Co₃Fe₄, (001)-oriented slab, about 10 Å thick ({100} on the underlying cubic axes) / WC / D(E) averaged from about 0.2 eV below to about 0.2 eV above E_F: 1.101 states/eV per atom / spin polarization near the Fermi level: -72.61 % / maximum atom-resolved spin moment: 2.907 Bohr magnetons